Computed values

Within DFT-r2SCAN, a neutral Rh vacancy in Ac3Al2RhO9 (space group P-3m1) (Rh-rich) is found to have a formation energy without structural relaxation of 6.01 eV.

A neutral V_O center in Sn2Sr3O7 (space group Cmcm) (Wyckoff 4c, x = 0, y = 0.68, z = 0.25, oxygen-rich) was studied in DFT-r2SCAN, where its formation energy without structural relaxation equals 4.93 eV and its net moment change equals 0.0 Bohr magnetons.

Within DFT-r2SCAN, a neutral V_Mo center in Mo3Y2Si4 (space group P2_1/c) (4e site (0.25, 0.66, 0.25), under Mo-rich conditions) is found to have a formation energy without structural relaxation of 2.84 eV and a net moment change of 0.0 Bohr magnetons.

A neutral Cr vacancy in CrCoRh6 (space group P4/mmm) (Cr-rich) was studied in DFT-r2SCAN, where its formation energy without structural relaxation equals 2.71 eV and its net moment change equals 2.2 Bohr magnetons.

Within DFT-r2SCAN, a neutral Ti vacancy in AlTiN2 (space group P4/mmm) (Ti-rich) is found to have a formation energy without structural relaxation of 3.32 eV and a net moment change of 0.0 Bohr magnetons.

Within r²SCAN+rVV10, a neutral Sn vacancy in Sn5Te7 (space group P-3m1) (site 1a at 0 0 0, Sn-rich) is found to have a formation energy without structural relaxation of 1.08 eV.

Within DFT-r2SCAN, a neutral V_Lu center in M'-lutetium tantalate (space group P2/c) (at the Lu-rich extreme) is found to have a formation energy without structural relaxation of 16.85 eV and a net moment change of 1 Bohr magnetons.

A neutral V_Sb center in Sn3Rh6SrSb (space group P-6m2) (at the Sb-rich extreme) was studied in DFT-r2SCAN, where its formation energy without structural relaxation equals 5.34 eV and its net moment change equals 0.0 Bohr magnetons.